At the HSE06 level, Pt2CuAl in P4mm (remark: doubtful: it includes the strain energy of another functional's geometry) shows an energy of formation of -0.6 eV/atom. According to LAK, RbCdYBr6 in P312 (remark: doubtful: it includes the strain energy of another functional's geometry) has an energy of formation of -1.9 eV/atom.